Calculations on a Cr substitutional on Sb in stibnite S3Sb2 (Wyckoff position 4c, coordinated by 5 S at an average distance of 2.70 Å) with r2SCAN+rVV10 with HSE06 band edges (remark: a further charge may be stable; this method missed its lab check) yield a highest stable charge state of 0.00 e.

With ωB97M-V/C-PCM//B3LYP-D4, we obtain for acidic Y–O hydrolysis (cluster: Y(OH)2(H2O)-OY(OH)2(H2O), model for: Y2O3, etchant: aq. H3O⁺) (reactants plus 3 explicit H2O, etchant conc. 1 M, hydrolysis route) (remark: this method missed its lab check; the metal has fewer neighbors than in many solids, so may react far more easily than its film; the metal may hold too few waters; ωB97M-V's barriers on metals are below measured ones; forms with a further bridge, which can be much lower, were left out) an overall free-energy barrier ΔG‡ (25 °C, largest climb from the reactants or any earlier minimum) of 65.7 kJ mol⁻¹ and a log10 of the per-bond transition state theory rate in s⁻¹ at 25 °C in 1 M etchant of 1.3.

Calculations on a triangular 6-atom Rh island on the (111) surface of Rh in Fm-3m (unreconstructed, one layer high on the crystal's own sites, 6×6 cell, bounded by B steps (triangular microfacets)) with PBEsol yield an energy lowering due to structural relaxation of 0.53 eV, an average bond distance d_avg within the island of 2.563 Å and an avg. height w.r.t. the clean terrace level of 2.07 Å.

With RPBE//rev-vdW-DF2, we obtain for SiHF3(ads) → SiHF2(ads) + F(ads) on CoSi2(110) with mixed Co/Si termination (remark: it probably has a faster way to split) an activation energy from the adsorbed reactant of 1.28 eV and an ETS − E(gas-phase reactant) of 1.35 eV.

With r2SCAN, we obtain for the 11 O atoms (those within 4 Å of the defect) at an O vacancy (charge +2; the missing O was bonded to 3 Ga; nearest metals Ga at 1.9 Å, Ga at 1.9 Å, Ga at 2.1 Å, Ga at 3.2 Å and Zn at 3.5 Å) in amorphous Ga-Zn-O with Ga:Zn = 2:1 (remark: not checked against measurements; a learned potential made the glass; includes a lasting rearrangement of the glass; without the cell's charged background, about 0.2 eV higher per unit of positive charge) a site-averaged initial-state O 1s CLBE shift relative to the same sites without the defect of 0.18 eV.

With HSE06, we obtain for an O substitutional on As paired with an As vacancy in AsGa (μ_tot(q = 0) = 0 μB, μ_tot(q = -1) = 1 μB) (remark: one charge is never the lowest (negative U); the same atoms are lower as another defect; such values missed their lab check) a lattice relaxation energy in charge state 0, starting from the relaxed structure of charge state -1 of 0.37 eV, a SHR in charge state 0, from the geometry of charge state -1 of 29, a 1D effective phonon energy ħΩ, charge 0, 0/-1 CCD of 12 meV, a lattice relaxation energy in charge state -1, starting from the relaxed structure of charge state 0 of 0.34 eV, a SHR in charge state -1, from the geometry of charge state 0 of 26 and a 1D effective phonon energy ħΩ, charge -1, 0/-1 CCD of 13 meV.

With HSE06, we obtain for Pt on Al's site in wurtzite AlN in P63mc (charge -2, spin 1/2, about C1 symmetry, nucleus: Pt with 3 N at 2.06 to 2.18 Å, part of the defect and with the most spin) (remark: transition-metal guests' couplings missed their lab check; much of the isotropic part may be the PAW potential's error; the orbital term is left out, and may be large) a smallest-magnitude principal ¹⁹⁵Pt HFCC of -411 MHz, an intermediate-magnitude principal value of the ¹⁹⁵Pt hyperfine tensor of -762 MHz, a largest-magnitude principal value of the ¹⁹⁵Pt hyperfine tensor of -1426 MHz and a ¹⁹⁵Pt isotropic hyperfine constant from core spin polarization of -1089 MHz.

Calculations on a slab model of the orthorhombic Pca21 Hf0.5Zr0.5O2 (001) surface (free-standing, 6 cation layers) (polar axis c, Hf and Zr in alternate planes, 1×2 cell, with 2 × (OH⁻ added on the positive face and H⁺ added on the negative face), doped with 1 Y for Hf and 1 interstitial H per 53 Å² cell, dopants in the outermost cation layer at the polarization's negative face) with r2SCAN+rVV10 (remark: not checked against measurements) yield a site-averaged yttrium effective coordination number of 5.2, a ⟨d_bond⟩ of Y of 2.250 Å, an avg. Y partial charge (Bader) of 2.26 e, a shortest d(Y–H) of 3.18 Å and an average change in host bond vectors far from the dopant sites of 0.01 Å.

With rev-vdW-DF2//r2SCAN+rVV10, we obtain for SiHCl3 on fluorinated bixbyite Y2O3(111) (3.1 bridging F/nm²) (undissociated, 0.52 molecules/nm²) (remark: not checked against measurements; at best metastable, as a reacted form is lower in r2SCAN+rVV10) an energy of adsorption, negative when adsorption is favorable of -1.63 eV.

Calculations on a W substitutional on Hf paired with an Y substitutional on Hf in monoclinic HfO2 in P2_1/c, No. 14 (charge 0, spin 1/2, about C1 symmetry, nucleus: O with 1 W at 1.96 Å, 1 Hf at 2.04 Å and 1 Y at 2.19 Å, 1.96 Å from the atom with the most spin) with HSE06 yield an isotropic ¹⁷O HFCC of 1.79 MHz, a uniaxial hyperfine constant b of the oxygen-17 nucleus (A∥ = a + 2b) of -4.29 MHz, an electric quadrupole interaction constant eQV_zz/h of O-17 of -3.08 MHz, an EFG asymmetry parameter η of 0.68, an integrated spin magnetization in the atom's Voronoi volume of 0.027 electrons and an integrated p spin density inside the atomic PAW sphere of 0.005 electrons.

With r2SCAN, we obtain for an O atom (bonded to 1 In and 2 Ga; 2.36 Å from the defect) at an O vacancy (charge +2; the missing O was bonded to 1 In and 2 Ga; nearest metals Ga at 1.9 Å, Ga at 2.1 Å, In at 2.4 Å, In at 3.4 Å and In at 3.6 Å) in amorphous In-Ga-O with In:Ga = 1:1 (remark: not checked against measurements; a learned potential made the glass; without the cell's charged background, about 0.2 eV higher per unit of positive charge; with the core hole its sign may differ) an O 1s binding energy shift in the initial-state approximation, relative to the O mean in the pristine film of 0.56 eV and an initial-state O 1s core-level binding energy shift relative to the same atom in the defect-free structure of 0.24 eV.

Calculations on thermal ALD of ZrAl3 on Al-terminated D023-ZrAl3(110) from Zr(N(CH3)2)4, then Al(CH3)2Cl, then H2 (doses: 10 Pa for 2 s then 100 Pa for 10 s then 100 Pa for 10 s, with 5 s purges) with a mean-field microkinetic model on RPBE//rev-vdW-DF2 (worse than guessing on published processes) (remark: this model missed its lab check; growth from the precursor alone may be false; the model has no sink for the precursor's carbon, so any that stays limits growth; saturation is unsure, as dense layers rebuild the surface; the cycles deposit an excess of the co-reactant's metal, with solid C favoured; the co-reactant alone keeps depositing its own metal; not yet steady) yield a net Al growth per cycle at 300 °C of 2.7 atoms/nm² and a net Zr growth per cycle at 300 °C of 0.00 atoms/nm².

With r2SCAN-D4/SMD//B3LYP-D4 with no outer waters, we obtain for the aqueous conversion of [Co(C2HO4)(H2O)5]²⁺ (octahedral, singlet, ligand bound by 1 carboxyl O, protonated at carboxyl O) to [Co(C2HO4)(H2O)4]²⁺ (octahedral, singlet, ligand bound by 2 carboxyl O, protonated at carboxyl O) (balanced by liquid water; ligand, in any protonation state: oxalate) (remark: not checked against measurements) a standard Gibbs energy difference (products − reactants) at 25 °C of -1.5 kJ mol⁻¹.

Calculations on adsorbed HCOOH → adsorbed CHOH + adsorbed O on Ru(0001) bearing 1.9 adsorbed chd per nm² (1.59 nm² cell, chd: 1,3-cyclohexadiene) with harmonic transition-state theory on rev-vdW-DF2 (remark: this method missed its lab check on clean surfaces' barriers) yield a 200 °C forward rate constant, log10(k/s⁻¹) of 5.5, a 300 °C forward rate constant, log10(k/s⁻¹) of 6.7 and a 400 °C forward rate constant, log10(k/s⁻¹) of 7.5.

Calculations on the reaction O-H* + Ge(NMe2)4 → O-Ge(NMe2)3* + HNMe2 (first ligand exchange) on α-Al2O3(0001) hydroxylated to 15.3 bridging OH/nm² (slab area 1.37 nm² per cell) with r2SCAN+rVV10 yield a d_Ge–O (newly formed bond, final state) of 1.77 Å.

Calculations on the gas-phase protolysis Ni(acac)2 + (CH3)3CNH2 → Ni((CH3)3CNH)(acac) + Hacac (Hacac: acetylacetone (enol), acac: acetylacetonate) with collision-limit rate theory on ωB97M-V//ωB97X-D3(BJ) (remark: this method missed its lab check on rates; no saddle was found, and the real rate may be far lower; a ground state's spin is unsure) yield an upper limit to log₁₀ k at 100 °C (high-pressure limit, k in cm³ molecule⁻¹ s⁻¹) of -25.8, an upper limit to log₁₀ k at 200 °C (high-pressure limit, k in cm³ molecule⁻¹ s⁻¹) of -22.2, an upper limit to log₁₀ k at 300 °C (high-pressure limit, k in cm³ molecule⁻¹ s⁻¹) of -19.9 and an upper limit to log₁₀ k at 400 °C (high-pressure limit, k in cm³ molecule⁻¹ s⁻¹) of -18.3.